{"compound": "atomic N adsorbed on bare Ge(111), with adatoms and rest atoms (2×2)", "system": "0.60/nm² coverage", "method": "ωB97M-V//r2SCAN+rVV10", "remark": "the same calculation in r2SCAN+rVV10 missed its lab check; a bond of the surface opens", "adsorption energy (negative if bound) [eV]": -4.04, "adsorption energy (against half a free N2 molecule) [eV]": 0.96}
{"compound": "H2O adsorbed on Ru(0001) precovered with 5.9 Cl per nm²", "system": "1.02 nm² cell", "method": "r2SCAN+rVV10//rev-vdW-DF2", "remark": "the same calculation in rev-vdW-DF2 missed its lab check on clean surfaces", "adsorption energy (negative if bound) [eV]": -0.93, "change in adsorption energy from the clean surface (positive if weaker) [eV]": -0.18}
{"compound": "OH adsorbed on Si(111), with one OH on each top Si atom", "system": "molecular adsorption, coverage 0.87 nm⁻²", "method": "ωB97M-V//r2SCAN+rVV10", "remark": "not checked against measurements; an idealized termination; a bond of the surface opens", "adsorption energy (negative if bound) [eV]": -2.64}
{"compound": "Si3H8 adsorbed on Br-precovered (7.4 nm⁻²) Si-terminated Mo3Si(110)", "system": "slab area 1.35 × 10⁻¹⁴ cm² per cell", "method": "rev-vdW-DF2", "remark": "this method missed its lab check on clean surfaces; it may split as it lands", "adsorption energy (negative if bound) [eV]": -0.39}
{"compound": "SiH3Cl adsorbed on Si-terminated IrSi(011) (axes b < a < c) precovered with 19.1 Ir per nm²", "system": "1.57 nm² cell", "method": "RPBE//rev-vdW-DF2", "remark": "the same calculation in rev-vdW-DF2 missed its lab check on clean surfaces; it may split as it lands", "adsorption energy (negative if bound) [eV]": 0.03}
{"compound": "ZrCl4 adsorbed on graphite(0001)", "system": "molecular adsorption, coverage 0.77 nm⁻²", "method": "r2SCAN+rVV10", "remark": "not checked against measurements", "adsorption energy (negative if bound) [eV]": -0.49}
{"compound": "Si(CH3)3(OCH(CH2N(CH3)2)(CH3)) adsorbed on Cu(111)", "method": "optB88-vdW//rev-vdW-DF2", "remark": "the same calculation in rev-vdW-DF2 missed its lab check", "adsorption energy (negative if bound) [eV]": -1.15, "formation energy (against CH4(g), NH3(g), H2O(g), SiH4(g) and H2(g)) [eV]": 3.14}
{"compound": "Ir(Me-amd)(CO)2 adsorbed on Ir(111) precovered with 6.2 CN per nm²", "system": "1.61 nm² cell, Me-amd: N,N'-dimethylacetamidinate", "method": "r2SCAN+rVV10//rev-vdW-DF2", "remark": "the same calculation in rev-vdW-DF2 missed its lab check on clean surfaces; the layer rearranges into a higher form than its reference, and a lower one may exist; the search may have missed a lower arrangement of the layer", "adsorption energy (negative if bound) [eV]": -3.69}
{"compound": "NiCl2 adsorbed on Ni/Si-terminated NiSi(010) (axes b < a < c)", "method": "RPBE//rev-vdW-DF2", "remark": "the same calculation in rev-vdW-DF2 missed its lab check; some starts fell apart, so it may be short-lived", "adsorption energy (negative if bound) [eV]": -2.68, "formation energy (against Ni(s), HCl(g) and H2(g)) [eV]": -1.72}
{"compound": "Ru(EtCp)2 adsorbed on fluorinated bixbyite In2O3(111), with 3.4 bridging F per nm²", "system": "coverage 0.56 per nm², intact", "method": "r2SCAN+rVV10", "remark": "not checked against measurements", "adsorption energy (negative if bound) [eV]": -1.39}
{"compound": "SiHCl3 adsorbed on α-cristobalite SiO2(101) with 4.9 F per nm²", "system": "molecular adsorption, coverage 0.61 nm⁻²", "method": "r2SCAN+rVV10", "remark": "not checked against measurements", "adsorption energy (negative if bound) [eV]": -0.37}
{"compound": "CH4 adsorbed on β-Si3N4(10-10) with 4.5 NH2 and 4.5 NH per nm²", "system": "coverage 0.76 per nm², intact", "method": "ωB97M-V//r2SCAN+rVV10", "remark": "not checked against measurements", "adsorption energy (negative if bound) [eV]": -0.22}